RPBE//r²SCAN+rVV10 gives the etch step (*O)SiF3 + HF(g) + NH3(g) → *OH + NH3(g) + SiF4(g) (HF breaking the last Si-O back bond, with NH3 as the proton's relay; once the site has reacted with 1 HF) on amorphous SiO2 with 4.1 F per nm² (at the Si that starts bonded to F at 1.56, F at 1.57, F at 1.57 and O at 1.61 Å, whose 1.61 Å bond breaks, 1.45 nm² cell) (remark: r2SCAN+rVV10 missed its lab check on barriers; a barrierless path may exist; a higher saddle may lie on the way; one patch of a glass that a learned potential made; one site of one small amorphous model; the saddle covers only a later part of the step; the saddle covers only part of the step; the surface is metastable, as it has a lower form) a reverse activation barrier with respect to the adsorbed final state of 0.37 eV.